Compound  Space group  Theory  Remark  Result
hexagonal HfFeAs  P-62m  MS1  not the ground state  magnetic moment per atom 0.48 μB per atom
CrCu2ZnN  P4/mmm  r²SCAN  doubtful  bulk modulus 138 GPa